{"compound": "ZrCoP", "space_group": "F-43m", "method": "DFT-LDA", "volume [Å³ per atom]": 15}
{"compound": "hcp Zn", "method": "WC", "remark": "doubtful", "mean Fermi velocity [10⁵ m/s]": 15.16}